{"formula": "(1 1 0) intermetallic HfZr₂Cu surface", "sg": "P4/mmm", "case": "8.9-Å-thick slab", "xc": "GGA-PBEsol", "average DOS within approximately ±0.2 eV of the Fermi level [states/eV per atom]": 1.297}
{"formula": "NaBa2Ni3O6", "sg": "Fmmm", "xc": "GGA-PBEsol", "largest on-site spin moment [μB]": 0.320}
{"formula": "(1 0 1) intermetallic Ca₉In₄ surface", "sg": "I4/m", "case": "4.9-Å-thick slab", "xc": "r²SCAN", "average DOS within approximately ±0.2 eV of the Fermi level [states/eV per atom]": 0.475}
{"formula": "Ge1 S2 Se2 Sn1", "sg": "P3m1", "case": "neutral selenium antisite on the sulfur site (Se_S) (next to 3 Ge), 24-atom supercell, referenced to the pure elements", "xc": "PBEsol+D3(BJ)", "remark": "doubtful: it includes the strain energy of another functional's geometry", "defect formation energy [eV]": 0.18}